{"formula": "a-InGaZnO4", "case": "Ga atom (bonded to 4 O; 3.45 Å from the defect) at an O vacancy (charge 0; the missing O was bonded to 1 In, 1 Ga and 1 Zn; nearest metals Ga at 1.8 Å, In at 2.1 Å, Zn at 2.4 Å, Ga at 2.8 Å and Ga at 3.2 Å)", "xc": "DFT (r2SCAN)", "remark": "such values missed their lab check; a learned potential made the glass; it may ionize in a larger cell", "quadrupole coupling C_Q of ⁷¹Ga [MHz]": 17.6, "field-gradient asymmetry η": 0.74}